Calculated properties

compound & space group & case & theory & remark & (2+/+) double donor level above the valence band [eV] & (2+/+) double donor level below the conduction band [eV] & (+/0) donor level above the valence band [eV] & (+/0) donor level below the conduction band [eV] \\
\hline
AgZnInSe$_{3}$ & Cm, monoclinic & samarium substitutional on silver & HSE06 & further charges may be stable; 4f levels left out & 0.89 & 0.06 & 0.94 & 0.01 \\